{"formula": "Si: silicon with 1 B and 1 C added, in charge state +1, structure 1a8c9e", "xc": "PBEsol", "energy relative to the starting structure [eV]": -2.34}